| Compound | System | Functional | Remark | Transition level below conduction band (+1/-1) [eV] |
|---|---|---|---|---|
| low-density amorphous InGaZnO4 (4.75 g/cm³) with one O atom replaced by N | mean of the values at the individual sites | DFT-HSE06 | a learned potential made the glass; not checked against measurements, and a related check on crystals missed; the RPA puts such levels lower in energy | 0.97 |